First-principles data

With r2SCAN+rVV10//rev-vdW-DF2, we obtain for the reaction RuO(dmpd)* → RuO* + dmpd* on Ru(10-15) (dmpd: 2,4-dimethylpentadienyl) (remark: this method puts whole depositions too far uphill) a ΔE of reaction with adsorbates at infinite separation of -0.92 eV.

Calculations on the reaction MoCl5 → MoCl4* + Cl* at a full inhibitor layer of 1-octanethiol (bound by OctSH → C8H17S* + ½ H2; 5.9 per nm²), less one molecule per cell, on pristine Mo(110) (1.54 nm² cell) with optB88-vdW//r2SCAN+rVV10 (remark: not checked against measurements; its electronic state is in doubt; the inhibitors move aside, over an unknown barrier; the reference layer relaxed to a lower form) yield a ΔE_rxn (separated reactants → adsorbed products) of -2.85 eV.

With r2SCAN+rVV10, we obtain for the reaction [C4H9O3P]H* + Hf(NMe2)4 → [C4H9O3P]Hf(NMe2)3* + HNMe2 (Hf(NMe2)4 = tetrakis(dimethylamido)hafnium) at a full inhibitor layer of butylphosphonic acid (bound by BuPO3H2 + OH* → PC4H10O3* + H2O; 3.4 per nm²), less one molecule per cell, on amorphous SiO2 with 4.1 OH per nm² (1.45 nm² cell) (remark: not checked against measurements; a chelated product may be lower; one patch of a glass that a learned potential made; the slab has a lower form) a ΔE_rxn (separated reactants → adsorbed products) of -3.06 eV and an overall reaction energy, separated reactants to separated products of -2.08 eV.